Simulation summary

We ran r2SCAN meta-GGA on Co diffusion along the Σ13 (320)[001] symmetric tilt grain boundary in fcc Cu (remark: this method missed its lab check; may depend on the cell's width) and found that its diffusion barrier of the Co_CuV_Cu pair along [2-30] is 0.67 eV and its migration activation energy Em of interstitial(cy) Co parallel to [2-30] is 1.41 eV.